Computed values

- ScHf2Zr4Ti (space group P4/mmm): r2SCAN meta-GGA first-neighbor distance r(Hf–Zr) 3.12 Å, first-neighbor distance r(Zr–Ti) 3.12 Å, first-neighbor distance r(Sc–Hf) 3.16 Å
- ScMgIr (space group P-62m): r2SCAN meta-GGA width of the energy range where the principal components of Re ε differ in sign 0.00 eV, mean imaginary part of the interband dielectric function from 800 to 2500 nm 42
- Lu3Be2Si4 (space group C2/m): r2SCAN meta-GGA unscreened Drude plasma energy 4.19 eV, minimum unscreened plasma energy over polarizations 3.59 eV, lowest-energy plasmon 16.85 eV, absorptance averaged over the solar spectrum in the opaque limit 47 %, VLT (10 nm film) 18 %, width of the energy range where the principal components of Re ε differ in sign 0.00 eV
- Sn2B2O5 (space group P1): r2SCAN meta-GGA Sn 5s orbital occupancy per atom 1.7, barycentre of the filled part of the Sn 5s band referenced to the valence band edge Ev -4.08 eV, Sn 5p orbital occupancy per atom 1.1, barycentre of the filled part of the Sn 5p band referenced to the valence band edge Ev -3.31 eV, B 2p orbital occupancy per atom 1.1, barycentre of the filled part of the B 2p band referenced to the valence band edge Ev -6.65 eV
- Fe₂Co (space group P4/mmm): r2SCAN meta-GGA Fe 3d orbital occupancy per atom 6.7, barycentre of the filled part of the Fe 3d band referenced to the Fermi energy -2.90 eV, Co 3d orbital occupancy per atom 7.8, barycentre of the filled part of the Co 3d band referenced to the Fermi energy -2.78 eV
- Nb₂Co₃Ga (space group P6₃/mmc): r2SCAN meta-GGA ρ × λ (worst axis) 22.7 ×10⁻¹⁶ Ω m², transport spin polarisation 38 %
- Fr₂VCl₆ (space group I4/mmm): r2SCAN+U+rVV10 me* in the ab plane 2.8 m_0, effective electron mass in the c direction 5.2 m_0
- Fe₃Ni₅ (space group Cmmm): r2SCAN meta-GGA imaginary part of the interband dielectric function at 0.5 eV 32, imaginary part of the interband dielectric function at 0.75 eV 32, imaginary part of the interband dielectric function at 1 eV 26, imaginary part of the interband dielectric function at 1.25 eV 27, imaginary part of the interband dielectric function at 1.5 eV 31, imaginary part of the interband dielectric function at 2 eV 27
- ordered Ba₀.₅Ca₀.₅Pd₄B (space group P6/mmm): r2SCAN meta-GGA real part of the relative permittivity at 633 nm 1.7, Im(ε) at 633 nm 17
- Y₃Pd₄In₂ (space group C2/m): r2SCAN meta-GGA width of the energy range where the principal components of Re ε differ in sign 0.00 eV, mean imaginary part of the interband dielectric function from 800 to 2500 nm 38
- LaMgSn₆ (space group P4/mmm): r2SCAN meta-GGA La 5d orbital occupancy per atom 2.4, barycentre of the filled part of the La 5d band referenced to the Fermi energy -2.76 eV, La 4f orbital occupancy per atom 0.2, barycentre of the filled part of the La 4f band referenced to the Fermi energy -1.37 eV, Sn 5s orbital occupancy per atom 1.6, barycentre of the filled part of the Sn 5s band referenced to the Fermi energy -6.89 eV
- Y₄SiAsTe₂ (space group P2/m): r2SCAN+rVV10 Y 4d partial density of states at the Fermi level per eV per Y atom 0.44, Si 3p partial density of states at the Fermi level per eV per Si atom 0.085, As 4s partial density of states at the Fermi level per eV per As atom 0.002, As 4p partial density of states at the Fermi level per eV per As atom 0.050, Te 5s partial density of states at the Fermi level per eV per Te atom 0.002, Te 5p partial density of states at the Fermi level per eV per Te atom 0.064